Calculated properties

Mg3Cd (111) surface (Pm-3m, No. 221), slab thickness = 7.5 Å by DFT (LDA) (remark: doubtful) -> density of states within about 0.2 eV of the Fermi energy 0.546 states/eV per atom
SnGeO2 (P4/nmm, No. 129), F substitutional on O (FO) (next to 4 Sn), 1 out of 16 by rev-vdW-DF2 (remark: doubtful) -> substitution energy 0.41 eV
TaVC (P3m1, No. 156) by WC -> density of states within about 0.4 eV of the Fermi energy 0.502 states/eV per atom
Sb2SeTe2 (P1, No. 1), neutral Te-on-Se antisite defect (TeSe) (6-fold site), relative to the pure elements, supercell of 30 atoms by PBE+D3 (remark: doubtful: it includes the strain energy of another functional's geometry) -> formation energy E_f 0.37 eV
InAl2As3 (100) surface (I-4m2, No. 119), slab thickness = 8.2 Å by DFT (LDA) -> conduction band minimum below the vacuum level 4.38 eV
cubic cadmium selenide (F-43m, No. 216) by DFT (LDA) -> calculated VBM–CBM gap 0.56 eV; vs experiment: band gap 1.7 eV (zincblende, 300 K)
cubic boron nitride (110) surface, slab thickness = 7.6 Å by WC -> conduction band minimum below the vacuum level 4.11 eV; vs experiment: BN (cubic, F-43m): electron affinity -0.3 eV
fcc scandium (111) surface, slab thickness = 8.1 Å by DFT-PBE -> density of states within about 0.2 eV of the Fermi energy 2.353 states/eV per atom
MnNiAgGa (110) surface (P4mm, No. 99), slab thickness = 8.1 Å by DFT-PBE -> nearest-neighbor distance averaged over all atoms 2.523 Å, z_max − z_min of the slab's atomic positions 6.562 Å, smallest interatomic separation 2.342 Å
La2GaAlO6 (R-3), (11-20) surface, 8.1 Å film by MACE-MPA-0 (machine-learned potential) -> γ_surf 1.02 J m⁻²
Hf2SSe2Te (P3m1, No. 156), Sb substitutional on Te (SbTe), 1 out of 4 by PBE+D3(BJ) -> density of states within about 0.4 eV of the Fermi energy 0.482 states/eV per atom
MgZnO2 (P3m1), N substituting for O (site 4 of 6), 5.56% N by DFT-PBEsol (remark: doubtful: the moment doesn't fit the electron count, so bands are partly filled on this k-mesh) -> total magnetization of the cell 0.840 μ_B, max. atomic spin moment m_s 0.293 μ_B
zincblende aluminum antimonide (110) surface, slab thickness = 8.8 Å by r2SCAN+D3(BJ) -> conduction band minimum below the vacuum level 4.06 eV; vs experiment: electron affinity 3.65 eV (single crystal, (110) face, photoelectric threshold minus gap)
CoNiGeSi (Pmn21), (010) surface, 5.3 Å film by DFT-PBE -> γ_surf 1.96 J m⁻²
LaLuO3 (P3m1), (11-20) surface, 7.5 Å film by DFT-PBE -> conduction band minimum below the vacuum level 1.33 eV
MgAg6Cl8 (Fm-3m, No. 225), neutral Ag vacancy defect (VAg), calculated in a cell of 30 atoms by PBE0 -> calculated widest band gap in the vicinity of the Fermi level 2.846 eV, calculated ε(lowest unoccupied) − ε(highest occupied) 0.000 eV, total magnetization of the cell 0.992 μ_B, max. atomic spin moment m_s 0.100 μ_B